Calculated properties

[harmonic transition-state theory on RPBE//rev-vdW-DF2] decomposition RhH(PF₃)₄* → Rh(PF₃)₄* + H* over MnP-structured RhSi (011), Si termination, axes b < a < c (remark: the reactant is unbound in this method, so this means little): log10 k_fwd (s⁻¹) at 200 °C = 4.7, log10 k_fwd (s⁻¹) at 300 °C = 6.1, log10 k_fwd (s⁻¹) at 400 °C = 7.0
[HSE06 on r²SCAN geometries] reduced-density amorphous InGaZnO₄ (ρ = 4.75 g cm⁻³), O atom (bonded to 2 In and 1 Ga; 3.37 Å from the defect) at an O vacancy (charge 0; the missing O was bonded to 2 In and 1 Ga; nearest metals In at 1.5 Å, Ga at 1.9 Å, Zn at 3.0 Å, In at 3.1 Å and Ga at 3.4 Å) (remark: such values missed their lab check; a learned potential made the glass; includes a lasting rearrangement of the glass): oxygen-17 quadrupolar coupling C_Q = 5.50 MHz
[HSE06 on r²SCAN geometries] amorphous In-Ga-Zn oxide (In:Ga:Zn = 2:1:3), In atom (bonded to 6 O; 3.93 Å from the defect) at an O vacancy holding one H (charge -1; as H on metal; the missing O was bonded to 1 In, 1 Ga and 2 Zn; nearest metals In at 1.9 Å, Ga at 1.9 Å, Zn at 2.4 Å, Zn at 2.4 Å and Zn at 3.4 Å) (remark: such values missed their lab check, which had only other elements; a learned potential made the glass; it may ionize in a larger cell; metals trap two of the electrons, and in HSE06 such forms are almost never as stable as charge +1): C_Q(¹¹⁵In) = 290 MHz
[r²SCAN+rVV10] one Co atom on free-standing monolayer h-BN with a four-atom hole (one B and its three neighbours), where it lands: net atomic charge of Co from Bader analysis = 0.17 e, Co magnetic moment (Hirshfeld) = 1.19 Bohr magnetons, total magnetization = 1 Bohr magnetons, minimum Co–B distance = 1.96 angstrom
[B2GP-PLYP-D3(BJ)//ωB97X-D3(BJ)] Cl-loss channel forming Ir(CO)₃⁻ in DEA to gaseous IrCl(CO)₃ (remark: not checked against measurements): thermodynamic energy threshold E_thr at 0 K = 1.20 eV
[HSE06 on r²SCAN geometries] In-Ga-O in the amorphous phase (In:Ga at. ratio 1:1), O atom (bonded to 2 In and 2 Ga; 3.55 Å from the defect) at interstitial H (charge +1; as a hydroxyl; nearest metals In at 2.6 Å, In at 2.7 Å, Ga at 2.8 Å, In at 2.8 Å and Ga at 2.9 Å) (remark: such values missed their lab check; a learned potential made the glass): oxygen-17 quadrupolar coupling C_Q = 3.02 MHz
[DFT (PBEsol)] manganese impurity at the (101̄1)[12̄10] symmetric tilt boundary in hexagonal close-packed ruthenium, 1 solute atom per 0.66 nm² (remark: only its sign in r2SCAN was checked against measurements): Rice-Wang change in work of separation per solute atom, solute at its most stable site on either fracture surface (negative if embrittling) = 0.10 eV
[ωB97M-V//ωB97X-D3(BJ)] electron-induced loss of a singly charged bromine cation from gas-phase GeBrI₃ leaving neutral GeI₃ and 2 free electrons (remark: not checked against measurements): thermodynamic energy threshold E_thr at 0 K = 14.56 eV
[r²SCAN ΔSCF on r²SCAN+rVV10 geometries] dried amorphous SiO2, with strained, exposed Si and 1.4 free OH per nm², C atom (in C3H5O2; bonded to 3 H and C) of reacted EtCOOH (split into C3H5O2 (on Si) and H (on O)), coverage 0.69 per nm² (remark: not checked against measurements; one small patch, and a learned potential made the glass; the surface is metastable, as it has a lower form; other products may be lower): core-level C 1s binding-energy shift (relative to C bonded to 3 H and C in gaseous EtCOOH) = 0.25 eV, initial-state part of the C 1s shift (relative to C bonded to 3 H and C in gaseous EtCOOH) = 0.86 eV, final-state (screening) part of the C 1s shift (relative to C bonded to 3 H and C in gaseous EtCOOH) = -0.61 eV
[LAK on r²SCAN geometries] amorphous In-Ga-Zn oxide (In:Ga:Zn = 10:1:1), O atom (bonded to 3 In and 1 Zn; 2.56 Å from the defect) at an O vacancy holding one H (charge -1; as H on metal; the missing O was bonded to 3 In; nearest metals In at 2.1 Å, In at 2.1 Å, In at 3.1 Å, In at 3.6 Å and Ga at 3.7 Å) (remark: such values missed their lab check; a learned potential made the glass; it may ionize in a larger cell; metals trap two of the electrons, and in HSE06 such forms are almost never as stable as charge +1; includes a lasting rearrangement of the glass): oxygen-17 quadrupolar coupling C_Q = -0.67 MHz
[PBEsol on r²SCAN geometries] added Ir atom in a-SiCN:H (H content 39 at.%), charge state +3, EF at midgap, averaged over the lowest-energy site of each cell (remark: not checked against measurements; the glass is a bond-switching model; the glass settled further in some cells): formation energy in the Ir-rich limit (bulk Ir reference) = 6.57 eV, E_sol (ref. free Ir atom) = -1.80 eV
[HISS] O vacancy with 2 of its neighboring O swapped for 2 N, near the a-SiO₂/a-InGaZnO₄ interface, 1.2 Å deep in a-InGaZnO₄, measured from interface 2 (remark: one site in one model; shallow levels aren't counted): preferred charge state for a Fermi level at the valence band top of amorphous InGaZnO₄ = 1 e, thermodynamically stable charge state for EF at the a-InGaZnO₄ CBM = -2 e